* amorphous InGaZnO4 quenched at 3 K/ps, In atom (bonded to 6 O; 2.90 Å from the defect) at interstitial H (charge -1; as H on metal; nearest metals Ga at 1.7 Å, Zn at 1.8 Å, Ga at 2.5 Å, In at 2.9 Å and In at 3.2 Å): HSE06 on r2SCAN geometries (remark: such values missed their lab check, which had only other elements; a learned potential made the glass; usually not the lowest form at this charge) ¹¹⁵In C_Q -332 MHz